First-principles data

formula  space group  case  functional  result
orthorhombic InMgSr3  No. 63  -  r2SCAN+rVV10  calculated band gap 0.00 eV
triclinic Al6NaSb7Te8Cl24  No. 1  (1 1 -1) facet  r2SCAN+rVV10  surface energy 0.18 J/m2
orthorhombic ZnGeAsP  No. 24  -  strained cells' levels (r2SCAN, without spin-orbit coupling)  holes' deformation potential 1.8 eV
cubic Cu6GdO8Cl  No. 225  -  r²SCAN  volume 12.2 Å³/atom